Task: estimate the DFT (PBEsol) result for a neutral Br-on-Cl antisite in NaAgClBr [R3m] (28-atom cell).
Answer: avg. 1NN radial relaxation around the defect (+ outward, − inward) 0.070 Å and maximum host-atom displacement Δr_max 0.092 Å

Q: What does DFT (PBEsol) give for the (11-20) surface of MoP [P-6m2] (9.6 Å film)?
A: The mean nearest-neighbour distance is 2.407 Å, the slab thickness between the outermost nuclei is 8.295 Å and the shortest interatomic contact is 2.360 Å.